Calculated properties

formula, case, theory, remark, ε(+/0) − Ev [eV], ε(0/−) − Ev [eV]
amorphous Si3N4, "As on N's site, mean over sites", DFT (r2SCAN), the same calculation in HSE06 failed its lab check in oxides; a learned potential made the glass, -0.03, 2.46